PET-OMat-S (machine-learned potential) predicts that FeCoB$_{2}$ (space group P2$_{1}$/m, #11) (P21/m atomic arrangement with 40% mixed pairs) has an energy relative to the Amm2 order of 4.066 meV/atom.